Computed values

We ran DFT-PBEsol on SnZn₄S₅ in Imm2 and found that its heat of formation is -0.7 eV atom⁻¹. When Ba₂Mn₃As₂O₂ in I4̄m2 is calculated with DFT-r2SCAN, the heat of formation is -1.7 eV atom⁻¹. We ran PET-OMat-S (machine-learned potential) on Ni8Ga in I4/mmm and found that its heat of formation is -0.1 eV atom⁻¹. We ran DFT-HSE06 on YTiInGa in F4̄3m (remark: not the ground state; doubtful: it includes the strain energy of another functional's geometry) and found that its heat of formation is -0.4 eV atom⁻¹. We ran DFT (LDA) on BaVNiAs₂ in I4̄m2 (remark: doubtful: it includes the strain energy of another functional's geometry) and found that its heat of formation is -0.7 eV atom⁻¹. When CuRh₂Pt in I4/mmm is calculated with OFR2 (remark: doubtful: it includes the strain energy of another functional's geometry), the heat of formation is 0.0 eV atom⁻¹. We ran r²SCAN+rVV10 on Fe₃Mo₃Ge₂ in R32 (remark: doubtful: it includes the strain energy of another functional's geometry) and found that its heat of formation is 0.1 eV atom⁻¹. We ran DFT-HSE06 on TiNb₂Al in P4₂/mmc and found that its heat of formation is -0.2 eV atom⁻¹. When BeZn2SeTe2 in P63mc is calculated with DFT-r2SCAN, the heat of formation is -0.6 eV atom⁻¹. We ran r²SCAN+rVV10 on MoSnPt₂Se₈ in P2/m and found that its heat of formation is -0.4 eV atom⁻¹. When Sr₄SbBiO in I4mm is calculated with DFT-PBEsol, the heat of formation is -1.6 eV atom⁻¹. When CsPS3 in Immm is calculated with DFT-HSE06, the heat of formation is -0.8 eV atom⁻¹.